| Compound | Symmetry | System | Method | WGP extinction ratio at λ = 220 nm [dB] | Wire grid polariser transmission at 220 nm [%] |
|---|---|---|---|---|---|
| rhombohedral CNTi2 | R-3m | gap: HSE06, wavelength: 220, period: 114, width: 34, height: 171 | Meep, on r2SCAN | 28.1 | 30 |